Calculated properties

Crystal  System  Functional  Remark  Result
CH₃CH(CH₃)OH* → CH₃CH(CH₃)O* + H* step on an Ru(0001) slab with 1.9 chd per nm² already adsorbed  1.59 nm² cell, chd: 1,3-cyclohexadiene  harmonic transition-state theory on RPBE//rev-vdW-DF2  may be too fast, as any rise to the separated fragments isn't counted; the reactant is unbound in this method, so this means little  log10 of the forward rate coefficient in s⁻¹ at 200 °C 7.6; log10 of the forward rate coefficient in s⁻¹ at 300 °C 8.5; log10 of the forward rate coefficient in s⁻¹ at 400 °C 9.1
elementary step CH₂CCH* → CHCCH* + H* at the N/Ti-terminated (100) surface of TiN  -  harmonic transition-state theory on optB88-vdW//rev-vdW-DF2  the same calculation in rev-vdW-DF2 missed its lab check on barriers  log10 of the forward rate coefficient in s⁻¹ at 200 °C -6.7; log10 of the forward rate coefficient in s⁻¹ at 300 °C -3.3; log10 of the forward rate coefficient in s⁻¹ at 400 °C -0.9; log10(k_rev/s⁻¹) at 300 °C, per site at unit coverages 6.2
the reaction AlCpI* → AlI* + (Cp)* on Al/Co-terminated CoAl(110)  -  harmonic transition-state theory on r2SCAN+rVV10//rev-vdW-DF2  the same calculation in rev-vdW-DF2 missed its lab check on barriers; an adsorbate's ring lies on the surface, and has nearly left its metal; the energy of spin polarization is rev-vdW-DF2's; the program warned about an electronic state; the slab's lower magnetic state isn't used  log10 of the forward rate coefficient in s⁻¹ at 200 °C 6.5; log10 of the forward rate coefficient in s⁻¹ at 300 °C 7.7; log10 of the forward rate coefficient in s⁻¹ at 400 °C 8.5
adsorbed CH₂CHCHC → adsorbed CHCHCHC + adsorbed H on θ-CuAl₂(101) with Al/Cu termination  -  harmonic transition-state theory on RPBE//rev-vdW-DF2  the surface itself rearranges  log10 of the forward rate coefficient in s⁻¹ at 200 °C 3.0; log10 of the forward rate coefficient in s⁻¹ at 300 °C 4.8; log10 of the forward rate coefficient in s⁻¹ at 400 °C 6.1
reaction Ir(C2H4)2(acac)* → Ir(C2H4)(acac)* + C2H4* on Ir(211) precovered with 7.7 CO per nm²  1.82 nm² cell, acac: acetylacetonate  harmonic transition-state theory on r2SCAN+rVV10//rev-vdW-DF2  the same calculation in rev-vdW-DF2 missed its lab check on clean surfaces' barriers; DFT didn't follow the whole path; may be too fast, as any rise to the separated fragments isn't counted  log10 of the forward rate coefficient in s⁻¹ at 200 °C 0.7; log10 of the forward rate coefficient in s⁻¹ at 300 °C 2.9; log10 of the forward rate coefficient in s⁻¹ at 400 °C 4.4; log10 γ (reaction probability per gas-phase collision with the surface, no blocking by the layer, 300 °C) -4.7
scission of surface-bound CH₃N(CH₃)CH₂CH₂N(CH₂)CH₂ into surface-bound CH₃N(CH₃)CH₂CH₂NCH₂ and CH₂ on the Co/Si termination of CoSi₂(110)  -  harmonic transition-state theory on RPBE//rev-vdW-DF2  -  log10 of the forward rate coefficient in s⁻¹ at 200 °C 8.1; log10 of the forward rate coefficient in s⁻¹ at 300 °C 9.0; log10 of the forward rate coefficient in s⁻¹ at 400 °C 9.7; log10(k_rev/s⁻¹) at 300 °C, per site at unit coverages -2.9
OC(O)CHC(O)O(ads) → OC(O)CC(O)O(ads) + H(ads) on the Pt(111) surface  -  harmonic transition-state theory on r2SCAN+rVV10//rev-vdW-DF2  the same calculation in rev-vdW-DF2 missed its lab check on barriers  log10 of the forward rate coefficient in s⁻¹ at 200 °C 5.4; log10 of the forward rate coefficient in s⁻¹ at 300 °C 6.8; log10 of the forward rate coefficient in s⁻¹ at 400 °C 7.9; log10(k_rev/s⁻¹) at 300 °C, per site at unit coverages 6.3
reaction RhCp(CO)2* → Rh(CO)2* + (Cp)* on Rh(100)  -  harmonic transition-state theory on optB88-vdW//rev-vdW-DF2  the same calculation in rev-vdW-DF2 missed its lab check on barriers; an adsorbate's ring lies on the surface, and has nearly left its metal  log10 of the forward rate coefficient in s⁻¹ at 200 °C 11.3; log10 of the forward rate coefficient in s⁻¹ at 300 °C 11.6; log10 of the forward rate coefficient in s⁻¹ at 400 °C 11.9
Br migration from adsorbed ZrBr₄ to adsorbed Al(CH₃CH(CH₂)CH₃)2 to give Al(CH₃CH(CH₂)CH₃)2Br* + ZrBr₃* on Al-terminated D023-ZrAl₃(110)  -  harmonic transition-state theory on r2SCAN+rVV10//rev-vdW-DF2  the same calculation in rev-vdW-DF2 missed its lab check on barriers; further bonds break past the saddle  log10 k_fwd (s⁻¹ per site, unit coverages) at 200 °C 4.5; log10 k_fwd (s⁻¹ per site, unit coverages) at 300 °C 6.0; log10 k_fwd (s⁻¹ per site, unit coverages) at 400 °C 7.1; log10(k_rev/s⁻¹) at 300 °C, per site at unit coverages 10.5
H₂O* + I* → HI* + OH* reaction on the tetragonal polymorph of MoSi₂, (110) surface, Mo/Si-terminated  -  harmonic transition-state theory on r2SCAN+rVV10//rev-vdW-DF2  the same calculation in rev-vdW-DF2 missed its lab check on barriers  log10 k_fwd (s⁻¹ per site, unit coverages) at 200 °C 2.9; log10 k_fwd (s⁻¹ per site, unit coverages) at 300 °C 4.3; log10 k_fwd (s⁻¹ per site, unit coverages) at 400 °C 5.4; log10(k_rev/s⁻¹) at 300 °C, per site at unit coverages 11.8
dissociation of adsorbed AlH(CH₃)I into adsorbed AlHI and CH₃ on Al/Cu-terminated η2-CuAl(001) (axis setting b < c < a)  -  harmonic transition-state theory on r2SCAN+rVV10//rev-vdW-DF2  the same calculation in rev-vdW-DF2 missed its lab check on barriers  log10 of the forward rate coefficient in s⁻¹ at 200 °C 2.6; log10 of the forward rate coefficient in s⁻¹ at 300 °C 4.3; log10 of the forward rate coefficient in s⁻¹ at 400 °C 5.5; log10(k_rev/s⁻¹) at 300 °C, per site at unit coverages 5.7; base-10 logarithm of the reactive sticking coefficient at 300 °C 0.0
the reaction RuH2* → RuH* + H* on Al/Ru-terminated RuAl(110)  -  harmonic transition-state theory on r2SCAN+rVV10//rev-vdW-DF2  the same calculation in rev-vdW-DF2 missed its lab check on barriers; the energy of spin polarization is rev-vdW-DF2's; the slab's lower magnetic state isn't used  log10 of the forward rate coefficient in s⁻¹ at 200 °C 11.0; log10 of the forward rate coefficient in s⁻¹ at 300 °C 11.3; log10 of the forward rate coefficient in s⁻¹ at 400 °C 11.6